| Formula | Space group | System | Functional | Remark | Result | experiment |
|---|---|---|---|---|---|---|
| tetragonal ScZrRuIn(110) surface | P4mm | 4.5 Å thick layer | HSE06 | doubtful | WF 3.9 eV | - |
| monoclinic Ge7Si2C3 | Cm | neutral V_C center (site 2 of 3), periodic cell with 36 atoms | HSE06 | - | DOS near EF (about ±0.4 eV) 0.128 states/eV per atom | - |
| cassiterite (stannic oxide) | - | Cd_Sn center, 1-in-8 replacement | r2SCAN+rVV10 | doubtful: the moment doesn't fit the electron count, so bands are partly filled on this k-mesh | calculated largest Eg near the Fermi energy 1.209 eV; calculated highest occupied to lowest unoccupied eigenvalue gap 0.000 eV | undoped SnO2 (P42/mnm): band gap = 3.5 eV (approximate) |
| trigonal Cu2Al(10-10) surface | P-3m1 | 10.7 Å thick layer | r2SCAN+D3(BJ)-ATM | - | WF 4.5 eV | - |
| orthorhombic Ta4Pd(010) surface | Fmmm | 9.0 Å thick layer | PBEsol | - | specific surface energy 2.5 J/m² | - |
| YbAu2 | I4/mmm | (110) surface, 5.2 Å film | HSE06 | doubtful: it includes the strain energy of another functional's geometry | specific surface energy 0.5 J/m² | - |
| monoclinic LaYO3 (lanthanum yttriate) | C2/m | - | PET-MAD-S 1.6 (machine-learned potential) | - | G_Hill 34.81 GPa; E_VRH 95.31 GPa; mixing enthalpy with respect to P-3m1 La2O3 and P-3m1 Y2O3 32.27 meV/atom; Poisson's ratio (Hill) 0.369; isotropic aggregate VP 5.243 km s⁻¹; polycrystalline transverse sound velocity 2.388 km s⁻¹ | - |
| Cr2Rh3Zn | P4/mmm | (101) surface, 5.7 Å film | r2SCAN | - | WF 4.2 eV | - |